At the r2SCAN meta-GGA level, YZr2B6 (P6/mmm) shows a second-order elastic constant C11 of 508 GPa, a second-order elastic constant C12 of 45.8 GPa, a second-order elastic constant C13 of 105 GPa, a second-order elastic constant C33 of 408 GPa and a second-order elastic constant C44 of 226 GPa. At the r2SCAN meta-GGA level, CaCu4Al2 (I4/mmm) shows a resistivity–mean free path product along the worst axis of 16.3 ×10⁻¹⁶ Ω m². According to r2SCAN+rVV10, C18H46Cl2N2O2Si2 (P-1) has an energy separation between the two highest valence bands of 0.00 eV. According to r2SCAN meta-GGA, YPd2Si2 (I4/mmm) has a mean Bader charge on yttrium atoms of 1.77 e, a mean Bader charge on palladium atoms of -0.85 e and a mean Bader charge on silicon atoms of -0.04 e. According to r2SCAN+rVV10, Pd4SnTe5 (C2/m) has an interband part of Im ε(ω) at a photon energy of 3 eV of 9.7 and an interband part of Im ε(ω) at a photon energy of 5 eV of 6.2. At the r2SCAN meta-GGA level, Pd6AuSn (P4/mmm) shows a mean Bader charge on palladium atoms of -0.12 e, a mean Bader charge on gold atoms of -0.19 e and a mean Bader charge on tin atoms of 0.91 e. According to r2SCAN meta-GGA, LaCuGe (P63/mmc) has a shortest Cu–Ge distance of 2.49 Å and a shortest La–Cu distance of 3.23 Å. According to r2SCAN meta-GGA, FeNi5Pt6 (Cmmm) has a mean Bader charge on iron atoms of 0.94 e, a mean Bader charge on nickel atoms of 0.40 e and a mean Bader charge on platinum atoms of -0.49 e. According to r2SCAN meta-GGA, LuNiOsSi2 (I-4m2) has a resistivity–mean free path product along the worst axis of 18.1 ×10⁻¹⁶ Ω m². At the r2SCAN shifted to the HSE06 gap level, YBO3 (Cmcm) shows a refractive index n_a at 589 nm of 1.79, a refractive index for 589 nm light polarised parallel to the b-axis of 1.80 and a n_c(589 nm) of 1.81. According to r2SCAN meta-GGA, KAg2YF6 (R3) has a mean Bader charge on potassium atoms of 0.90 e, a mean Bader charge on silver atoms of 0.77 e, a mean Bader charge on yttrium atoms of 2.38 e and a mean Bader charge on fluorine atoms of -0.80 e. According to r2SCAN+rVV10, the 119Sn Mössbauer resonance in BeSn2Br6 (C2/c) has a Sn IS vs. CaSnO3 or SnO2 of 3.72 mm/s, a Sn Mössbauer ΔE_Q of 1.23 mm/s, an electric field gradient V_zz at Sn of -14.4 ×10²¹ V/m² and a Sn quadrupolar asymmetry parameter η_Q of 0.42.